With r²SCAN, we obtain for the 193Ir Mössbauer spectrum of MgIrIn4 (I4/mcm) a quadrupole splitting (Ir) of 1.33 mm/s, a field gradient Vzz (Ir) of 8.63 ×10²¹ V/m² and a field gradient's asymmetry (Ir) of 0.00.
Calculations on SrPtWO6 (P312) with r²SCAN yield a rms displacement along one axis at 0 K (Sr) of 0.042 Å, a rms displacement along one axis at 0 K (Pt) of 0.028 Å, a rms displacement along one axis at 0 K (W) of 0.029 Å and a rms displacement along one axis at 0 K (O) of 0.056 Å.
With r²SCAN, we obtain for the 197Au Mössbauer spectrum of Y2AuAl (Amm2) a quadrupole splitting (Au) of 3.45 mm/s, a field gradient Vzz (Au) of 32.5 ×10²¹ V/m² and a field gradient's asymmetry (Au) of 0.03.
Calculations on a random alloy of ZnCr1.5Fe0.5O4 (Fd-3m) with r2SCAN+U yield a mixing energy of 0.5 meV/atom, an interaction parameter of 0.010 eV per shared site, a net spin moment of 0.00 μB/atom and a volume above Vegard's law of 0.0 %.
With r2SCAN with HSE06 band edges, we obtain for tungsten on the scandium site in Sc₆WO₁₂ (R3̄) a zero phonon line (hole capture at charge +2) of 3.48 eV, a relaxation energy (hole capture at charge +2) of 0.91 eV, a mean phonon energy (hole capture at charge +2) of 78 meV, a lower bound on the Huang Rhys factor (hole capture at charge +2) of 11.7, a classical barrier to nonradiative capture (hole capture at charge +2) of 1.81 eV and an emission peak if radiative (hole capture at charge +2) of 2.57 eV.
Calculations on a HfSn contact to InP(001) with r2SCAN with HSE06 band edges (remark: this method failed its lab check) yield an electron barrier of 0.32 eV.
Calculations on Ba₃ZnNb₂O₉ (P3̄m1) with r2SCAN with HSE06 band edges yield a p type limit above valence band of 1.81 eV.
Calculations on iron substituting for gallium in GaAlN₂ (Pmc2₁) (under the most favorable growth conditions for the defect) with r2SCAN with HSE06 band edges yield a formation energy with Fermi level at valence band top (charge +3) of 0.45 eV and a formation energy with Fermi level at valence band top (charge +2) of 0.30 eV.
Calculations on nitrogen on the zinc site in Ba₂ZnN₂ (I4/mmm) (under the most favorable growth conditions for the defect) with r2SCAN with HSE06 band edges (remark: further charges may be stable) yield a formation energy with Fermi level in mid gap of 1.13 eV.
Calculations on Ir-193 Moessbauer spectrometry of Ac₂BiIrO₈ (P1̄) with r²SCAN yield a quadrupole splitting (Ir) of -1.24 mm/s, a field gradient Vzz (Ir) of -7.53 ×10²¹ V/m² and a field gradient's asymmetry (Ir) of 0.63.
Calculations on manganese substituting for dysprosium in Dy₂OS₂ (Pnma) (4c position, (x, y, z) = (0.16, 0.25, 0.76), growth chemical potentials minimizing the defect's E_form) with r2SCAN with HSE06 band edges yield a formation energy with Fermi level at valence band top (charge +1) of -0.04 eV and a formation energy with Fermi level at valence band top (charge 0) of 0.91 eV.
Calculations on NaCl(100) [Fm3̄m] deposited on Cu₃TaS₄(100) [P4̄3m] with r2SCAN+rVV10 yield a work of separation of 0.34 J/m² and an interface dipole of -1.59 eV.